DFT results

ωB97X-D3(BJ) predicts that gaseous NClBr⁻ (triplet, in loosely held pieces, anion of: bromochloronitrogen) has a zero-point vibrational energy of 0.073 eV.
ωB97X-D3(BJ) predicts that gaseous Ga(EtCp)Me⁻ (singlet, rearranged, anion of: (ethylcyclopentadienyl)(methyl)gallium) has a zero-point vibrational energy of 4.687 eV.